Q: What does PBEsol on HSE06 geometries give for a nearest-neighbor Sn_Hf–N_O pair in baddeleyite-type HfO₂ (charge +2, spin 1/2, on the O site with 3 Hf at a mean 2.08 Å, about C1 symmetry, nucleus: Hf with 6 O at 2.05 to 2.23 Å and 1 N at 2.24 Å, 2.24 Å from the atom with the most spin)?
A: The local spin population from Voronoi analysis is -0.003 electrons.

Q: What does DD-PBE0 on HSE06 geometries give for a pair made of vanadium at the Si position and As at the Si position in 4H-SiC (4H polytype, charge +1, spin 1/2, on the hexagonal site of Si and the quasi-cubic site of Si, about Cs symmetry, nucleus: Si with 4 C at 1.86 to 1.89 Å, 3.11 Å from the atom with the most spin, mean of 2 alike)?
A: The local spin population from Voronoi analysis is 0.009 electrons.

Task: estimate the r2SCAN on HSE06 geometries result for Al on Zr's site next to interstitial H in monoclinic ZrO2 (P21/c) (charge -1, spin 1/2, about C1 symmetry, nucleus: Zr with 7 O at 2.05 to 2.30 Å, 5.79 Å from the atom with the most spin) (remark: this charge is never the stable one).
Answer: local spin population from Voronoi analysis 0.010 electrons

Task: estimate the DD-PBE0 on HSE06 geometries result for a nearest-neighbor Crᵢ–Zn_Si pair in Si (charge +1, spin 3/2, about C3v symmetry, nucleus: Si with 3 Si at 2.36 Å, 1 Zn at 2.55 Å and 1 Cr at 2.61 Å, 2.61 Å from the atom with the most spin, mean of 3 alike) (remark: may be spin-contaminated).
Answer: local spin population from Voronoi analysis -0.054 electrons